compound	case	theory	remark	result
hydroxylated m-HfO2(-111) slab with 2.3 singly coordinated and 2.3 bridge-bonded OH groups per nm² of surface	C atom (in C2H6HfN; bonded to 3 H and N; one of 2 alike) of the adsorbed product of the step O-H* + (O)2Hf(NMe2)2* → (O)3Hf(NMe2)* + HNMe2 (earlier: Hf(NMe2)4 binds at O-H and loses NMe2 as HNMe2, then the grafted group loses NMe2 as HNMe2 to another O-H), surface coverage 0.76 nm⁻²	HSE06 ΔSCF on r2SCAN+rVV10 geometries	not checked against measurements; the product may have lower forms	C 1s XPS chemical shift vs. C bonded to 3 H and one N in gaseous tetrakis(dimethylamido)hafnium -0.51 eV
Cl-terminated Si(111) (one Cl per top-layer Si atom)	C atom (in CH3; bonded to 3 H, and to Si of the surface) of reacted InMe3 (split into C2H6ClIn (with Cl from the slab, with no bond to the surface) and CH3 (on Si)), surface coverage 0.87 nm⁻²	PBEsol ΔSCF on r2SCAN+rVV10 geometries	not checked against measurements; other products may be lower	C 1s core-level shift relative to C bonded to 3 H and In in gas-phase InMe3 -0.67 eV
a-SiO2 (4.1 OH/nm²)	C atom (in a molecule with no bond to the surface; bonded to 3 H and C) of intact adsorbed BuOH, surface coverage 0.69 nm⁻²	HSE06 ΔSCF on r2SCAN+rVV10 geometries	not checked against measurements; one small patch, and a learned potential made the glass; the surface is metastable, as it has a lower form	core-level C 1s binding-energy shift (relative to C bonded to 3 H and C in gaseous BuOH) -0.99 eV
a-InGaZnO4 (6.9 OH/nm²)	C atom (in C10H14InO4; bonded to H and 2 C; one of 2 alike) of the adsorbed product of the step O-H* + In(acac)3 → O-In(acac)2* + Hacac, surface coverage 0.86 nm⁻²	HSE06 ΔSCF on r2SCAN+rVV10 geometries	not checked against measurements; one small patch, and a learned potential made the glass; the surface is metastable, as it has a lower form; the product may have lower forms	core-level C 1s binding-energy shift (relative to C bonded to H and 2 C in gaseous In(acac)3) -0.54 eV